First-principles data

| crystal | space group | case | method | remark | result |
|---|---|---|---|---|---|
| intermetallic Co3Zn(110) surface | P4/mmm | 7.1 Å thick film | DFT (r2SCAN) | - | net magnetization 1.32 μB/atom |
| SrLa5In6 | Immm | (001) surface, 8.3 Å film | DFT (PBEsol) | - | E_surf 0.90 J m⁻² |
| intermetallic Y3FeAg | - | (010)-oriented film, thickness ≈ 8 Å, indices referred to the ordered cell, Zn substituted for the outermost Ag | DFT (PBEsol) | - | density of states within about 0.2 eV of the Fermi energy 1.069 states/eV per atom |
| intermetallic MnNi5(10-10) surface | P-62m | 7.4 Å thick film | DFT (r2SCAN) | - | E_surf 2.51 J m⁻² |
| intermetallic Sc4Pt2AgZn(11-20) surface | R-3m | 4.7 Å thick film | HISS | doubtful: it includes the strain energy of another functional's geometry | E_surf 1.23 J m⁻² |
| intermetallic Au5Al | - | (10-10)-oriented film, ~13 Å thick ({11-20} of the parent hexagonal lattice), outermost Au replaced by Ag | HISS | - | computed energy band gap 0.00 eV |
| HfS2 | Fd-3m | - | MACE-MPA-0 (machine-learned potential) | - | arithmetic mean of the Voigt and Reuss shear moduli 29.35 GPa; Young's modulus (Voigt–Reuss–Hill average) 72.88 GPa; C11 76.50 GPa; C12 32.28 GPa; C44 35.47 GPa; νH 0.242 |
| Ag2SnSeTe2 | Cmc2_1 | - | DFT (PBEsol) | - | lowest optical phonon frequency at Γ (imaginary shown as negative) 20.94 cm-1 |